When a loss peak (mostly the Si-H stretch of SiH bonded to Ge and two Si) in the infrared difference spectrum (after less before, reacting groups only, field normal to the surface, 20 cm-1 line width) of the step SiH2Cl* → SiH* + HCl(g) (at two bonded surface atoms (Ge-SiH2Cl and Ge-H)) on (110)-oriented silicon with hydrogen surface termination outside the reaction site (cell covering 1.3 square nanometres) is calculated with r2SCAN+rVV10 (remark: the product may have lower forms), the harmonic wavenumber is 2167 cm-1.

We ran DFT-r2SCAN on a substitutional C impurity at the Si site next to a substitutional C impurity at the O site in α-quartz SiO<sub>2</sub> (No. 154) (charge +2, C1 symmetry, local vibrational mode: the highest of 4) (remark: its lab check passed, but had no case like this) and found that its harmonic wavenumber is 1623 cm-1 and its harmonic wavenumber (¹³C in place of ¹²C at both of the defect's C) is 1581 cm-1.